{"compound": "SiCP2", "space_group": "No. 31", "method": "PET-OMat-S (machine-learned potential)", "volume per atom [Å³/atom]": 15.1}
{"compound": "21R-SiC", "system": "+4.5% [1-100]/[0001] shear strain", "method": "HSE", "calculated minimum direct band gap [eV]": 3.833, "experimental value": "unstrained SiC (cubic, F-43m): smallest direct gap = 6.0 eV (300 K)"}
{"compound": "CsKUBr6", "space_group": "No. 216", "system": "+1% biaxial strain parallel to (111)", "method": "SevenNet-l3i5 (machine-learned potential)", "E(ε) − E(0) [meV/atom]": 0.388, "avg. in-plane stress (+ = tension) [GPa]": 0.163}
{"compound": "MgCdB4", "space_group": "Fmmm", "method": "r2SCAN-L", "remark": "doubtful: it includes the strain energy of another functional's geometry", "enthalpy of formation [eV/atom]": 0.17}
{"compound": "In4GaN4Sb", "space_group": "No. 160", "method": "r2SCAN+rVV10", "ρ [g/cm^3]": 6.668, "mean nearest-neighbor separation [Å]": 2.161, "unit-cell parameter a [Å]": 3.397, "unit-cell edge length c [Å]": 52.83, "⟨d_NN⟩ (Ga site, 4-fold coordination) [Å]": 2.012}
{"compound": "Rh5Cu4", "space_group": "No. 139", "method": "MACE-MPA-0 (machine-learned potential)", "isotropic shear modulus μ (Hill approximation) [GPa]": 67.42, "Hill Young's modulus E_H [GPa]": 180.0, "elastic constant C11 [GPa]": 282.8, "elastic constant C12 [GPa]": 110.8, "elastic constant C13 [GPa]": 154.0, "elastic constant C33 [GPa]": 233.7}
{"compound": "C4Cl6", "space_group": "No. 12", "method": "HSE06+D3", "electron band mass [mₑ]": 1.80}
{"compound": "MoInF6", "space_group": "No. 225", "method": "GGA-PBEsol", "largest atomic spin magnetic moment [Bohr magnetons]": 2.548}
{"compound": "Co4Mo3", "space_group": "I4/mmm", "method": "r²SCAN", "ρ [g/cm^3]": 9.908, "mean nearest-neighbor separation [Å]": 2.489, "unit-cell parameter a [Å]": 3.056, "unit-cell edge length c [Å]": 18.79, "⟨d_NN⟩ (Co site, 8-fold coordination) [Å]": 2.519}
{"compound": "Zr2GeC MAX phase", "method": "HSE", "volume per atom [Å³/atom]": 16.4}
{"compound": "RbN3", "space_group": "No. 166", "method": "HSE", "remark": "doubtful", "m_h* (harmonic average over directions) [mₑ]": 2.179}
{"compound": "3R-MoSe2", "space_group": "R3m", "system": "-1% uniaxial strain along [0001]", "method": "PET-OMat-S+D3(BJ) (machine-learned potential)", "E(ε) − E(0) [meV/atom]": 0.344, "σ_uniaxial (tensile > 0) [GPa]": -0.566}
{"compound": "MgHgZnS3", "space_group": "No. 44", "method": "HSE", "volume per atom [Å³/atom]": 22.8}
{"compound": "YScAu2Cd2", "space_group": "No. 123", "method": "HSE", "calculated bandgap [eV]": 0.00}
{"compound": "Ca6SnSiO2", "space_group": "P4/mmm", "system": "-1.2% biaxial strain in the (110) plane", "method": "HSE", "calculated minimum direct band gap [eV]": 0.313}
{"compound": "chalcopyrite AgGaTe2", "system": "-1% uniaxial strain parallel to [110]", "method": "GGA-PBEsol", "remark": "doubtful: the gap is so narrow that the bands may be inverted", "electron band mass [mₑ]": 0.04}
{"compound": "Pd4CuIn", "space_group": "F-43m", "method": "MACE-MPA-0 (machine-learned potential)", "volume per atom [Å³/atom]": 17.0}
{"compound": "B6PBi3Sb2", "space_group": "No. 156", "system": "+2.4% [1-100] uniaxial strain, lateral dimensions fixed", "method": "HSE", "calculated bandgap [eV]": 0.39}
{"compound": "LaY3Ag2", "space_group": "No. 123", "method": "HSE", "enthalpy of formation [eV/atom]": -0.21}
{"compound": "CAl4Cl6O", "space_group": "R3m", "system": "at 1 GPa", "method": "DD-r2SCANH", "calculated bandgap [eV]": 4.49}
{"compound": "Ca2SrAl2As4", "space_group": "C2/m", "method": "GGA-PBEsol", "⟨d_NN⟩ (Ca site, 14-fold coordination) [Å]": 3.478}
{"compound": "Mg3HgN2O", "space_group": "No. 123", "method": "r²SCAN", "ρ [g/cm^3]": 6.358, "mean nearest-neighbor separation [Å]": 2.076, "unit-cell parameter a [Å]": 3.096, "unit-cell edge length c [Å]": 8.651}
{"compound": "ordered Bi2S0.5Se0.5Te2", "space_group": "No. 160", "system": "+2% uniaxial strain parallel to [11-20]", "method": "LDA", "calculated bandgap [eV]": 0.15}
{"compound": "MoV2C", "space_group": "No. 63", "method": "GGA-PBEsol", "DOS near E_F (about ±0.2 eV) [states/eV per atom]": 0.515}